compound, space group, system, method, result
MgCdSSe, P3m1, with the lattice vectors of MgZnSSe, DFT (PBE), "nearest-neighbor distance averaged over all atoms 2.449 Å; ⟨d_NN⟩ (Cd site, 4-fold coordination) 2.538 Å"
cubic NaTaO3, Pm-3m, +1.5% shear strain between [110] and [001], DFT-LDA, nearest-neighbor distance averaged over all atoms 2.122 Å; shortest O–neighbor distance in the first coordination shell 1.962 Å; largest O–ligand distance in the first coordination shell 1.962 Å